AM05 predicts that Al1 Pt3 [Fm-3m, #225] (lattice parameters set to Cu₃Al values) has a DOS within ~0.2 eV of EF of 0.484 states/eV per atom and a ⟨vF⟩ of 4.583 10⁵ m/s.
PBEsol gives Al1 Mo1 N1 Ti1 [P-6m2, #187] a DOS within ~0.2 eV of EF of 0.492 states/eV per atom, a G_VRH of 113.1 GPa, a modulus of elasticity (Hill average) of 281.2 GPa, a single-crystal elastic constant C11 of 316.6 GPa, a single-crystal elastic constant C12 of 81.88 GPa and a single-crystal elastic constant C13 of 130.1 GPa.
r2SCAN+D3(BJ) gives Se4 Sn2 Ta1 Te2 [C2/m, #12] a DOS within ~0.2 eV of EF of 0.313 states/eV per atom, a G_VRH of 17.27 GPa, a modulus of elasticity (Hill average) of 43.13 GPa and a Poisson's ratio (Voigt–Reuss–Hill average) of 0.248.
WC gives Ta1 V4 Zr1 [F-43m, #216] a DOS within ~0.2 eV of EF of 1.733 states/eV per atom.